DFT results

At the r2SCAN level, Mg5In2 (Ibam) shows a shear modulus of 20.7 GPa, a Young modulus of 53.8 GPa, a negative ratio of transverse to axial strain of 0.30, a ρ of 3.64 g/cc, a bulk modulus B of 44.8 GPa and a universal anisotropic index of 0.30. At the r2SCAN level, Ca2 Ga1 Ru2 (Immm) shows a shear modulus of 39.7 GPa, a Young modulus of 104 GPa, a negative ratio of transverse to axial strain of 0.30, a ρ of 5.64 g/cc, a bulk modulus B of 81.4 GPa and a universal anisotropic index of 0.60. At the r2SCAN+rVV10 level, MnTaS4 (P2/m) shows a shear modulus of 23.3 GPa, a Young modulus of 57.8 GPa, a negative ratio of transverse to axial strain of 0.24, a ρ of 5.13 g/cc, a bulk modulus B of 31.3 GPa and a universal anisotropic index of 3.3. At the r2SCAN level, Ba3 Ga2 Sr2 (C2/m) shows a shear modulus of 8.3 GPa, a Young modulus of 20.9 GPa, a negative ratio of transverse to axial strain of 0.27, a ρ of 3.85 g/cc, a bulk modulus B of 14.9 GPa and a universal anisotropic index of 0.61.